compound	case	functional	remark	result
the gas-phase reaction Rh(EtCp)(chd) → Rh(cyclo[CH2CHCHCHCHCH]) + EtCpH	EtCpH: 1-ethylcyclopentadiene, chd: 1,3-cyclohexadiene	r2SCAN+rVV10//PBE0-D3(BJ)	the same calculation in ωB97M-V missed its lab check on main-group barriers; the saddle lies below the separated products	enthalpy barrier at 298 K for one step 263.3 kJ mol⁻¹
O interstitial near the amorphous HfO2/amorphous InGaZnO4 interface	3.9 Å into the amorphous HfO2 from interface 1, bonded to 3 Hf + 1 O at charge +2, bonded to 3 Hf at charge -2, Fermi level at the VBM of amorphous InGaZnO4, against O2 molecules	HISS	one site in one model; not checked against measurements	defect formation energy in charge state +1 -2.11 eV
clean Si(001)-2×1	reaction Ge2H6(g) → Ge2H5* + H* (dissociative adsorption) at the two atoms of one dimer (bare Si and bare Si), 2.36 nm² cell	RPBE//r2SCAN+rVV10	not checked against measurements	pre-reaction adsorption energy, negative when bound 0.05 eV; reaction energy with the separated reactants as the zero of energy, to the product -1.83 eV
c-BN	H interstitial (H(i)), charge 0, spin 1/2, about C3v symmetry, nucleus: B with 4 N at 1.54 to 1.57 Å, 2.23 Å from the atom with the most spin, mean of 3 alike	PBEsol on HSE06 geometries	-	isotropic component of the boron-11 hyperfine interaction 13.9 MHz; axial part b of the boron-11 hyperfine tensor (where A∥ = a + 2b) -1.00 MHz; nuclear quadrupole coupling constant of ¹¹B -0.22 MHz; net unpaired spin inside the atomic Voronoi polyhedron 0.023 electrons